HfSn2SiO8 [I-4m2], Ga substituting for Si, 1 in 4
functional: r²SCAN
ΔE$_{sub}$: 5.60 eV

C15 TaV$_{2}$ [Fd$\bar{3}$m, #227], point defect Mn$_{\mathrm{Ta}}$, sublattice concentration 1/8
functional: optPBE-vdW
ΔE$_{sub}$: 0.80 eV

rhombohedral Ba$_{2}$MgB$_{2}$O$_{6}$ [R$\bar{3}$m, #166], point defect Se$_{\mathrm{O}}$, sublattice concentration 1/24
functional: LDA
remark: doubtful: it includes the strain energy of another functional's geometry
ΔE$_{sub}$: 6.18 eV

Sr2Cu3InSn4 [P-4m2], Zn substituting for Cu (5-fold site), 1 in 12
functional: r2SCAN+SOC
remark: doubtful: it includes the strain energy of another functional's geometry
ΔE$_{sub}$: -0.04 eV

tetragonal FeGa$_{3}$ (iron trigallide) [P4$_{2}$/mnm, #136], point defect Sc$_{\mathrm{Ga}}$ (2-fold site), sublattice concentration 1/24
functional: r²SCAN
ΔE$_{sub}$: -0.19 eV

orthorhombic Sr$_{2}$Ag$_{3}$Zn$_{4}$Sn [C222, #21], point defect Ni$_{\mathrm{Zn}}$ (site 1 of 3), sublattice concentration 1/12
functional: HSE06
remark: doubtful: it includes the strain energy of another functional's geometry
ΔE$_{sub}$: 0.84 eV

Pd2SeS3 [P21], As substituting for Se, 1 in 4
functional: MS0
remark: doubtful: it includes the strain energy of another functional's geometry
ΔE$_{sub}$: 0.61 eV

monoclinic In$_{4}$Al$_{3}$P$_{4}$As$_{3}$ [Cm, #8], point defect S$_{\mathrm{P}}$ (site 3 of 4), sublattice concentration 1/12
functional: PET-OMat-S (machine-learned potential)
ΔE$_{sub}$: -0.29 eV

TlSe-type InGaTe2 [I4/mcm], Re substituting for Ga, 1 in 8
functional: r²SCAN
ΔE$_{sub}$: 3.62 eV

La5Ir2O12 [C2/m], Sn substituting for Ir, 1 in 4
functional: r2SCAN+rVV10
remark: doubtful: it includes the strain energy of another functional's geometry
ΔE$_{sub}$: -2.88 eV

tetragonal TiTaMo$_{2}$ [P4/mmm, #123], point defect Nb$_{\mathrm{Ta}}$, sublattice concentration 1/8
functional: r2SCAN+SOC
ΔE$_{sub}$: 0.09 eV

La3AlO [Pm-3m], S substituting for O, 1 in 8
functional: r2SCAN+D3(BJ)
remark: doubtful
ΔE$_{sub}$: 3.30 eV

triclinic ordered In$_{0.8}$Ga$_{0.2}$P$_{0.4}$Sb$_{0.6}$ [P1, #1], point defect Al$_{\mathrm{In}}$ (site 1 of 4), sublattice concentration 1/16
functional: PET-OMat-S (machine-learned potential)
ΔE$_{sub}$: -0.36 eV

vacancy-ordered double perovskite cesium hexabromotellurate(IV) [Fm$\bar{3}$m, #225], point defect Cl$_{\mathrm{Br}}$, sublattice concentration 1/24
functional: PET-OMAD-S+D3(BJ) (machine-learned potential)
ΔE$_{sub}$: -0.13 eV

kesterite-type Cu2ZnGeTe4, B substituting for Zn, 1 in 5
functional: PET-OMat-S (machine-learned potential)
ΔE$_{sub}$: 2.31 eV

trigonal GaAl$_{5}$As$_{3}$Sb$_{3}$ [P3m1, #156], point defect S$_{\mathrm{As}}$ (next to 1 Al and 3 Ga), sublattice concentration 1/12
functional: r²SCAN
ΔE$_{sub}$: 0.27 eV

trigonal ordered Hf$_{0.25}$Zr$_{0.75}$Sb$_{0.5}$As$_{0.5}$ [P3m1, #156], point defect Bi$_{\mathrm{As}}$ (next to 6 Zr), sublattice concentration 1/8
functional: r²SCAN
ΔE$_{sub}$: 2.52 eV

YRh2Sn [P63/mmc], Sb substituting for Sn, 1 in 8
functional: HSE06
ΔE$_{sub}$: -0.42 eV

cubic Pb$_{2}$TiNbO$_{6}$ [Fm$\bar{3}$m, #225], point defect Bi$_{\mathrm{Pb}}$, sublattice concentration 1/8
functional: PET-MAD-S 1.6 (machine-learned potential)
ΔE$_{sub}$: 2.15 eV

rhombohedral BiAlO$_{3}$, point defect Sb$_{\mathrm{Al}}$, sublattice concentration 1/8
functional: LDA
remark: doubtful: it includes the strain energy of another functional's geometry
ΔE$_{sub}$: 7.50 eV

FeF2 [Pa-3], Cu substituting for Fe, 1 in 16
functional: PBEsol
ΔE$_{sub}$: 0.09 eV

hexagonal Ru$_{2}$B$_{3}$ [P6$_{3}$/mmc, #194], point defect Sc$_{\mathrm{Ru}}$, sublattice concentration 1/16
functional: r²SCAN
ΔE$_{sub}$: 1.37 eV

chalcopyrite CdGeAs2 [I-42d], Te substituting for As, 1 in 16
functional: r²SCAN
ΔE$_{sub}$: 0.66 eV

Mo$_{2}$GaC MAX phase, point defect Bi$_{\mathrm{Mo}}$, sublattice concentration 1/16
functional: r2SCAN+SOC
remark: doubtful: it includes the strain energy of another functional's geometry
ΔE$_{sub}$: 4.68 eV

trigonal ordered TaMoSe$_{2.5}$Te$_{1.5}$ [P3m1, #156], point defect I$_{\mathrm{Te}}$ (site 1 of 3), sublattice concentration 1/9
functional: HSE06
remark: doubtful: it includes the strain energy of another functional's geometry
ΔE$_{sub}$: 0.02 eV

Zr7C2N5 [P-1], P substituting for N (site 1 of 3), 1 in 10
functional: PBEsol
ΔE$_{sub}$: 2.87 eV

LaYAuZn [F-43m], Ag substituting for Au, 1 in 8
functional: optB88-vdW
remark: doubtful: it includes the strain energy of another functional's geometry
ΔE$_{sub}$: 0.97 eV

orthorhombic CsRb$_{2}$MgBr$_{5}$ [Immm, #71], point defect Ca$_{\mathrm{Rb}}$, sublattice concentration 1/8
functional: HSE06
remark: doubtful: it includes the strain energy of another functional's geometry
ΔE$_{sub}$: 1.48 eV

triclinic Ge$_{2}$SnTe$_{4}$ [P$\bar{1}$, #2], point defect Sb$_{\mathrm{Ge}}$, sublattice concentration 1/10
functional: PBEsol
ΔE$_{sub}$: -0.02 eV

orthorhombic Ti$_{3}$Ir$_{2}$Si$_{3}$ [Cmcm, #63], point defect Cu$_{\mathrm{Ir}}$, sublattice concentration 1/12
functional: SevenNet-0 (machine-learned potential)
ΔE$_{sub}$: 1.17 eV

tetragonal SrGe$_{3}$ [I4/mmm, #139], point defect Ga$_{\mathrm{Ge}}$ (site 2 of 2), sublattice concentration 1/24
functional: HSE06
ΔE$_{sub}$: -0.15 eV

hexagonal LiBaBi [P6$_{3}$/mmc, #194], point defect Sn$_{\mathrm{Bi}}$, sublattice concentration 1/8
functional: WC
ΔE$_{sub}$: 1.25 eV